Computed values

- cubic GaN(100) covered by hexagonal GdInO<sub>3</sub>(10-10): r2SCAN+rVV10 work of separation 3.06 J/m², shortest distance across 1.80 Å, interface dipole -0.25 eV
- amorphous Sr0.6Ta0.4O1.6 on monolayer MoS2: r2SCAN with hybrid band edges (remark: a learned potential made the glass; this method failed its lab check) electron barrier 3.399 eV, hole barrier 0.674 eV